Simulation summary

Calculations on In2Ga3O6(AsO4) [P-3] with r2SCAN+rVV10 yield a density of 6.11 g/cm3, a signed distance to the hull of all other phases (positive above) of 124 meV/atom and a cohesive energy E_c of 4.68 eV per atom.